Computed values

MACE-MPA-0 (machine-learned potential) predicts that tetragonal Ta-Nb-Mn compound TaNb₂Mn₃ (space group I4/mmm, #139) (ordering with I4/mmm symmetry, 56% of pairs unlike) has an energy relative to the P4/mmm ordering of -0.117 meV per atom. rev-vdW-DF2 predicts that monoclinic W₂HfS₅Te (space group Cm, #8) has a ΔHf of -0.94 eV per atom. rVV10 gives monoclinic C₁₄H₁₈Ag₂Cl₄As₂ (space group C2/m, #12) a ΔHf of -0.12 eV per atom. GFN1-xTB (tight binding) predicts that 2H-NbS₂ ((0001) in-plane biaxial strain of +1.5%) (remark: doubtful: it relaxed to a cell whose proportions differ from the given one's by over 8%) has an atomic volume of 16.0 A^3/atom. r²SCAN predicts that rhombohedral Sc₂NiGaO₆ (scandium nickel gallium oxide) (space group R3, #146) has an electronic DOS in a window of about ±0.2 eV centered on the Fermi energy of 0.310 states/eV per atom, a spin polarization near the Fermi level of 100 % and a maximum local spin moment of 0.982 Bohr magnetons. r2SCAN0 predicts that double perovskite Ba₂YSbO₆ (sheared by +4.5% between the [110] and [001] axes) has a computed Eg of 6.95 eV. r2SCAN+rVV10 predicts that trigonal ZrSnPtS₆ (zirconium tin platinum sulfide) (space group P3m1, #156) has an atomic volume of 21.5 A^3/atom. PBEsol predicts that tetragonal Zr₈C₄O (space group P-4m2, #115) has an atomic volume of 15.4 A^3/atom.